Computed values

Hf2FeSi (space group Cmcm) was studied in PBEsol+DMFT, where its largest persistent d-electron local moment in the paramagnet equals 0.330 μB, its largest unscreened (instantaneous) d-shell local moment equals 1.709 μB and its quasiparticle mass renormalization equals 1.346.
VC (space group P-6m2, no. 187) was studied in PBEsol+DMFT, where its largest persistent d-electron local moment in the paramagnet equals 0.282 μB, its largest unscreened (instantaneous) d-shell local moment equals 1.749 μB and its quasiparticle mass renormalization equals 1.272.
T′-phase CuLa2O4 was studied in PBEsol+DMFT, where its largest persistent d-electron local moment in the paramagnet equals 0.166 μB, its largest unscreened (instantaneous) d-shell local moment equals 0.741 μB and its quasiparticle mass renormalization equals 1.537.
Within PBEsol+DMFT, Ru4MoGe3 (space group I4/mmm, no. 139) is found to have a largest persistent d-electron local moment in the paramagnet of 0.928 μB, a largest unscreened (instantaneous) d-shell local moment of 1.953 μB and a quasiparticle mass renormalization of 1.601.
Fe4PtNi (space group Cmmm) (-1.6% biaxial strain in the (001) plane) was studied in PBEsol+DMFT, where its largest persistent d-electron local moment in the paramagnet equals 1.883 μB, its largest unscreened (instantaneous) d-shell local moment equals 2.436 μB and its quasiparticle mass renormalization equals 4.055.
Within PBEsol+DMFT, Co8W3Nb (space group P-4m2, no. 115) is found to have a largest persistent d-electron local moment in the paramagnet of 0.355 μB, a largest unscreened (instantaneous) d-shell local moment of 1.744 μB and a quasiparticle mass renormalization of 1.437.
Within PBEsol+DMFT, Fe3Co3Pt4 (space group P3m1) is found to have a largest persistent d-electron local moment in the paramagnet of 2.445 μB and a largest unscreened (instantaneous) d-shell local moment of 2.755 μB.
Within PBEsol+DMFT, Ni12PdSn3 (space group P4/mmm, no. 123) is found to have a largest persistent d-electron local moment in the paramagnet of 0.354 μB, a largest unscreened (instantaneous) d-shell local moment of 1.029 μB and a quasiparticle mass renormalization of 1.875.
Within PBEsol+DMFT, quaternary Heusler CoFeCrGe (space group F-43m, no. 216) (+1.6% (001) biaxial strain) is found to have a largest persistent d-electron local moment in the paramagnet of 2.194 μB and a largest unscreened (instantaneous) d-shell local moment of 2.781 μB.
Within PBEsol+DMFT, Mn2CoFe3 (space group C2/m, no. 12) (-0.8% (001) biaxial strain) is found to have a largest persistent d-electron local moment in the paramagnet of 0.852 μB, a largest unscreened (instantaneous) d-shell local moment of 2.228 μB and a quasiparticle mass renormalization of 1.944.
Within PBEsol+DMFT, MnCuNaSe2 (space group Cm, no. 8) (+0.8% (001) biaxial strain) is found to have a largest persistent d-electron local moment in the paramagnet of 4.754 μB and a largest unscreened (instantaneous) d-shell local moment of 4.780 μB.
Within PBEsol+DMFT, GaPd4Pt4 (space group I4/mmm, no. 139) (constrained to the Pt4Ni4Ga lattice) is found to have a largest persistent d-electron local moment in the paramagnet of 0.050 μB, a largest unscreened (instantaneous) d-shell local moment of 0.766 μB and a quasiparticle mass renormalization of 1.041.
Within PBEsol+DMFT, VRuIrSi3 (space group Pmm2) is found to have a largest persistent d-electron local moment in the paramagnet of 0.280 μB and a largest unscreened (instantaneous) d-shell local moment of 1.835 μB.
Within PBEsol+DMFT, Co2Cu3Mo (space group P-6m2, no. 187) is found to have a largest persistent d-electron local moment in the paramagnet of 1.072 μB, a largest unscreened (instantaneous) d-shell local moment of 1.741 μB and a quasiparticle mass renormalization of 2.759.
Within PBEsol+DMFT, TiW3C2Ge2 (space group P3m1, no. 156) is found to have a largest persistent d-electron local moment in the paramagnet of 0.012 μB, a largest unscreened (instantaneous) d-shell local moment of 1.570 μB and a quasiparticle mass renormalization of 1.015.
Within PBEsol+DMFT, Pd5Mn (space group Amm2, no. 38) is found to have a largest persistent d-electron local moment in the paramagnet of 4.133 μB and a largest unscreened (instantaneous) d-shell local moment of 4.207 μB.